amorphous HfO2 with 6.7 F per nm², ligand transfer F* + Zn(CH3)2 → CH3* + ZnF(CH3), which hands CH3 to a top Hf atom (originally bonded to 5 F and 1 O), 1.19 nm² cell by r2SCAN+rVV10 (remark: one patch of a glass that a learned potential made; the surface is metastable, as it has a lower form) -> q_TS(Hf) of the reacting atom (Bader) 2.74 e, q_TS(F) of the reacting atom (Bader) -0.76 e, q_TS(Zn) of the reacting atom (Bader) 1.07 e, q_TS(C) of the reacting atom (Bader) -0.53 e